Calculations on Cu21SiGe2 (Immm) with vdW-DF2 yield a DOS near E_F (about ±0.4 eV) of 0.276 states/eV per atom.

With r2SCAN+rVV10, we obtain for Hf₂CoNi₃Si₄ (P-4m2, #115) a DOS near E_F (about ±0.4 eV) of 0.465 states/eV per atom, a spin polarisation of the electronic states near the Fermi level of 4.52 % and a maximum site-projected spin moment of 0.898 μ_B.

Calculations on Hf₃V (Fm-3m, #225) with MS2 yield a DOS near E_F (about ±0.4 eV) of 1.329 states/eV per atom, a spin polarisation of the electronic states near the Fermi level of -13.89 % and a maximum site-projected spin moment of 1.860 μ_B.

Calculations on the V_{Se}× defect in LaYGeSe (R3m, #160) (supercell of 28 atoms) with HSE06 yield a DOS near E_F (about ±0.4 eV) of 0.239 states/eV per atom.

Calculations on the I_{Te} defect (site 2 of 2) in Sc₄GeTe₃ (Cmmm, #65) (on 1 of 12 sublattice sites) with LDA yield a DOS near E_F (about ±0.4 eV) of 0.544 states/eV per atom.

With r²SCAN, we obtain for NiAl₂O₄ (I4₁/amd, #141) (remark: doubtful: the run may have ended in a false, metastable or unconverged electronic or spin state) a DOS near E_F (about ±0.4 eV) of 0.125 states/eV per atom.

With optB88-vdW, we obtain for the Y_{Sc} defect in ScS (P6₃/mmc, #194) (on 1 of 18 sublattice sites) a DOS near E_F (about ±0.4 eV) of 0.601 states/eV per atom.

With HSE06, we obtain for the Ag_{Cu}× defect in AgCu₂ (I4/mmm, #139) (supercell of 27 atoms) a DOS near E_F (about ±0.4 eV) of 0.218 states/eV per atom.

With r2SCAN+rVV10, we obtain for Al substituting for Co in CoPdCuSn (P3m1) (1 in 9) a DOS near E_F (about ±0.4 eV) of 0.735 states/eV per atom.

Calculations on Hf2WIrO8 (Cmm2) with r²SCAN yield a DOS near E_F (about ±0.4 eV) of 0.176 states/eV per atom.

Calculations on a neutral C vacancy (next to 5 Nb and 1 Ta) in TaNbC2 (P4/nmm) (32-atom cell) with r2SCAN+SOC yield a DOS near E_F (about ±0.4 eV) of 0.310 states/eV per atom.

Calculations on V₄Ru₄Ir₅ (I4/m, #87) with HSE06 yield a DOS near E_F (about ±0.4 eV) of 0.575 states/eV per atom.

Calculations on the Hf_{Y} defect (10-fold site) in Y₃Pd₂ (R-3, #148) (on 1 of 18 sublattice sites) with optB88-vdW yield a DOS near E_F (about ±0.4 eV) of 1.024 states/eV per atom.

Calculations on Pd3S4 (Fd-3m) with GGA-PBEsol yield a DOS near E_F (about ±0.4 eV) of 0.434 states/eV per atom.

Calculations on Rb₂WClBr₅ (I4mm, #107) with GGA-PBEsol yield a DOS near E_F (about ±0.4 eV) of 0.780 states/eV per atom, a shear modulus (VRH average) of 7.34 GPa, a polycrystalline Young's modulus (Hill) of 18.83 GPa, an elastic constant C11 of 25.58 GPa, an elastic constant C12 of 6.91 GPa and an elastic constant C13 of 11.07 GPa.

With r2SCAN+rVV10, we obtain for the Ti_{Mn} defect in V₃MnGa₂C₂ (P3m1, #156) (on 1 of 4 sublattice sites) a DOS near E_F (about ±0.4 eV) of 0.528 states/eV per atom, a spin polarisation of the electronic states near the Fermi level of 1.39 % and a maximum site-projected spin moment of 2.685 μ_B.

Calculations on the V_{Ba}× defect in BaMgAg (I4/mmm, #139) (supercell of 30 atoms) with r²SCAN yield a DOS near E_F (about ±0.4 eV) of 0.696 states/eV per atom.

With HSE06, we obtain for Pb substituting for Sb (5-fold site) in LaCu2Sb2 (Cmme) (1 in 12) a DOS near E_F (about ±0.4 eV) of 0.198 states/eV per atom.

With r2SCAN+D3(BJ), we obtain for the V_{Sn}× defect (site 2 of 3) in Ti₂Sn₃SSe₉ (P1, #1) (supercell of 30 atoms) a DOS near E_F (about ±0.4 eV) of 0.348 states/eV per atom.

Calculations on the Rh_{Co} defect (11-fold site) in FeCo₂Ge₂ (Pmma, #51) (on 1 of 12 sublattice sites) with HSE12 yield a DOS near E_F (about ±0.4 eV) of 0.195 states/eV per atom, a spin polarisation of the electronic states near the Fermi level of 22.61 %, a total magnetization of the cell of 33.09 μ_B and a maximum site-projected spin moment of 3.235 μ_B.

With GGA-PBEsol, we obtain for the Ti_{Cr} defect in CrGa₄ (R-3m, #166) (on 1 of 5 sublattice sites) a DOS near E_F (about ±0.4 eV) of 0.467 states/eV per atom.

Calculations on the V_{In}× defect in ordered Mg₃In₀.₅Al₀.₅ (P4/mmm, #123) (supercell of 32 atoms) with HISS yield a DOS near E_F (about ±0.4 eV) of 0.331 states/eV per atom.

Calculations on a neutral Al vacancy in TiPdAl (P63/mmc) (36-atom cell) with GGA-PBEsol yield a DOS near E_F (about ±0.4 eV) of 0.672 states/eV per atom.

Calculations on Co6Al7Ga (Pm) with HSE06 yield a DOS near E_F (about ±0.4 eV) of 0.461 states/eV per atom.